Simulation summary

Formula  Symmetry  Method  Optical dielectric constant (real part, 633 nm)  ε$_{2}$ at 633 nm
tetragonal PrNi2Sb2  I4/mmm, no. 139  DFT-r2SCAN  -0.53  16
Pt$_{4}$PdLa$_{2}$Sb$_{3}$  P-4m2  DFT-r2SCAN  4.0  17
Bi$_{3}$Ba$_{4}$O$_{11}$  Amm2  DFT-r2SCAN  4.2  2.4
Al$_{4}$Au$_{4}$Mg$_{5}$  I4/m  DFT-r2SCAN  -21  21
Cu$_{3}$Rh$_{2}$La  P6/mmm  DFT-r2SCAN  -8.5  21
AgTe2  P63/mmc  r2SCAN+rVV10  -4.1  16
Co$_{2}$YP$_{2}$  P4/nmm  DFT-r2SCAN  5.0  15
Nb5WMo4  P4/mmm  DFT-r2SCAN  -3.8  19